Calculated properties

- RbCa2O6At (R-3): DFT (LDA) (remark: doubtful) harmonic mean of the directional hole effective masses 3.838 m0
- barium hafnium lead oxide (Ba$_3$Hf$_2$PbO$_9$) (No. 164): TM (remark: doubtful) harmonic mean of the directional hole effective masses 1.221 m0
- InAl$_2$PAs$_2$ (No. 8): DFT-PBEsol (remark: doubtful) harmonic mean of the directional hole effective masses 0.220 m0
- Be4CdZn3Se8 (P3m1): PBEsol+D3(BJ) harmonic mean of the directional hole effective masses 0.510 m0